Simulation summary

Calculations on gaseous IrCp(vtms)⁺ (doublet, cation of: (cyclopentadienyl)(vinyltrimethylsilane)iridium) with ωB97X-D3(BJ) yield a zero-point energy of 6.593 eV.

With ωB97X-D3(BJ), we obtain for gaseous IrCp(vtms)(CO)⁺ (doublet, cation of: carbonyl(cyclopentadienyl)(vinyltrimethylsilane)iridium) a zero-point energy of 6.848 eV.

Calculations on gaseous LaCl2(NiPr2)⁻ (doublet, anion of: dichloro(diisopropylamido)lanthanum) with ωB97X-D3(BJ) yield a zero-point energy of 5.331 eV.

With ωB97X-D3(BJ), we obtain for gaseous NbCl5(NCMe) (name: (acetonitrile)pentachloroniobium) a zero-point energy of 1.484 eV.

Calculations on gaseous Ge(Me-amd)2 (name: bis(N,N'-dimethylacetamidinato)germanium) with ωB97X-D3(BJ) yield a zero-point energy of 7.169 eV.

With ωB97X-D3(BJ), we obtain for gaseous MnEt(CO)5 (name: pentacarbonyl(ethyl)manganese) a zero-point energy of 2.986 eV.

With ωB97X-D3(BJ), we obtain for gaseous Pt(OH)(Me-amd)⁺ (doublet, cation of: (N,N'-dimethylacetamidinato)(hydroxo)platinum) a zero-point energy of 3.948 eV.

Calculations on gaseous MnEt(CO)4 (name: tetracarbonyl(ethyl)manganese) with ωB97X-D3(BJ) yield a zero-point energy of 2.736 eV.

With ωB97X-D3(BJ), we obtain for gaseous Mn(OH)(Me-amd)⁺ (quintet, cation of: (N,N'-dimethylacetamidinato)(hydroxo)manganese) a zero-point energy of 3.943 eV.

Calculations on gaseous NbCl4(OiPr)⁻ (doublet, anion of: tetrachloro(isopropoxo)niobium) with ωB97X-D3(BJ) yield a zero-point energy of 2.816 eV.

With ωB97X-D3(BJ), we obtain for gaseous BMe2(CH2SiMe3)⁺ (doublet, cation of: dimethyl(trimethylsilylmethyl)borane) a zero-point energy of 5.833 eV.

With ωB97X-D3(BJ), we obtain for gaseous Pt(CO)2(PMe3)⁺ (doublet, cation of: dicarbonyl(trimethylphosphine)platinum) a zero-point energy of 3.589 eV.